{"compound": "the reaction CH3CH2OH* → CH3CH2O* + H* on Ir(111) precovered with 1.9 (EtCp) per nm²", "system": "1.61 nm² cell", "method": "rev-vdW-DF2", "stretched O-H bond length in the TS geometry (bond breaking) [Å]": 1.43, "absolute value of the transition-state imaginary frequency, frozen slab [cm-1]": 930, "transition-state net Bader charge of the adsorbate [e]": -0.26, "E_ZPE(TS) − E_ZPE(IS) [eV]": -0.17}
{"compound": "elementary step HCOOH(ad) → HCOO(ad) + H(ad) on acac-modified Mo(110) (ligand density 2.3 nm⁻²)", "system": "1.75 nm² cell, acac: acetylacetonate", "method": "rev-vdW-DF2", "remark": "the layer has a lower arrangement that the search missed", "stretched O-H bond length in the TS geometry (bond breaking) [Å]": 1.25, "absolute value of the transition-state imaginary frequency, frozen slab [cm-1]": 1272, "transition-state net Bader charge of the adsorbate [e]": -1.20, "E_ZPE(TS) − E_ZPE(IS) [eV]": -0.18}
{"compound": "the reaction CH3OH* + O* → CH3O* + OH* on Ru(0001) precovered with 9.8 O per nm²", "system": "1.02 nm² cell", "method": "rev-vdW-DF2", "stretched O-H bond length in the TS geometry (bond breaking) [Å]": 1.31, "dTS(H-O), forming bond [Å]": 1.14, "absolute value of the transition-state imaginary frequency, frozen slab [cm-1]": 644, "transition-state net Bader charge of the adsorbate [e]": -0.75, "E_ZPE(TS) − E_ZPE(IS) [eV]": -0.14}
{"compound": "bond cleavage in adsorbed COH yielding CO* + H* on the Mo/Si termination of tetragonal MoSi2(110)", "method": "rev-vdW-DF2", "stretched O-H bond length in the TS geometry (bond breaking) [Å]": 1.19, "absolute value of the transition-state imaginary frequency, frozen slab [cm-1]": 1168, "transition-state net Bader charge of the adsorbate [e]": -0.54, "E_ZPE(TS) − E_ZPE(IS) [eV]": -0.18}